{"formula": "Al1 Cd1 La3 S7", "sg": "P6_3", "xc": "DFT-r2SCAN", "modulus of rigidity [GPa]": 28, "tensile modulus [GPa]": 72}